Simulation summary

We ran DFT-PBEsol on Mg₄Ru₂CuAg (space group P4/mmm) (1 + 1 superlattice) and found that its volume is 15.3 Å³/atom. When ordered Y₂Al₀.₅Ga₀.₅Sn₂ (space group Pmmn) (2 + 2 superlattice) is calculated with PET-OMat-S (machine-learned potential), the bulk modulus is 63 GPa. We ran rev-vdW-DF2 on InSeH (space group Pm) and found that its mean electron effective mass is 0.23 m_e. We ran DFT-PBEsol on CrFeCoRu (space group Pmm2) (2 + 2 superlattice) (remark: doubtful) and found that its density is 9.837 g/cm³, its mean distance to the nearest neighbour is 2.491 Å, its lattice constant a is 3.579 Å, its lattice constant b is 3.590 Å, its lattice constant c is 7.037 Å and its mean distance from Fe to its 12 nearest neighbours is 2.524 Å.